At the ωB97M-V/SMD//B3LYP-D4 with no outer waters level, aqueous [AsO2(H3SiO4)2]⁻ (tetrahedral, singlet, ligand bound by 2 O, protonated at O ×6; ligand, in any protonation state: silicate) shows a WBO_min(As–O_ligand) of 0.65, a maximum As–O_ligand Wiberg bond order of 0.67, a smallest As–O Wiberg index among the oxo groups of 1.03 and an As–O(oxo) Wiberg bond order (max.) of 1.19.